DFT results

When a (11-20)-oriented surface of Ir2CoZn in No. 160 (slab thickness = 6.7 Å) is calculated with hybrid DFT (HSE06), the density of states within about 0.2 eV of the Fermi level is 0.309 states/eV per atom, the spin polarisation near the Fermi level is 18.19 % and the largest spin moment on one atom is 2.348 μB.
When a (001)-oriented surface of PtNiZn3 in No. 15 (slab thickness = 8.6 Å) is calculated with hybrid DFT (HSE06), the density of states within about 0.2 eV of the Fermi level is 0.293 states/eV per atom.
When a (010) surface slab of Sc6SiSe5 (film thickness ~12 Å, {110}-oriented with respect to the parent cubic axes, Y in place of the outermost Sc) is calculated with DFT (PBEsol), the density of states within about 0.2 eV of the Fermi level is 0.552 states/eV per atom.
We ran TASK on a (110)-oriented surface of SrMg2Y in No. 123 (slab thickness = 8.4 Å) and found that its density of states within about 0.2 eV of the Fermi level is 1.119 states/eV per atom.
When a (11-20) surface slab of CaNiSi2 (thickness ≈ 8 Å, indices referred to the ordered cell, Ba substituted for the outermost Ca) is calculated with DFT (r2SCAN), the density of states within about 0.2 eV of the Fermi level is 0.435 states/eV per atom.
When a (010)-oriented surface of Pt2B in No. 70 (slab thickness = 4.3 Å) is calculated with DFT (r2SCAN) (remark: doubtful), the density of states within about 0.2 eV of the Fermi level is 0.625 states/eV per atom.
We ran PBEsol+SOC on LiCe2O3H in Immm and found that its density of states within about 0.2 eV of the Fermi level is 1.599 states/eV per atom, its largest spin moment on one atom is 0.695 μB and its largest orbital moment on one atom, in size is 0.638 μB.
When ZrTa5Nb4 in P4/mmm is calculated with DFT-LDA, the density of states within about 0.2 eV of the Fermi level is 1.446 states/eV per atom.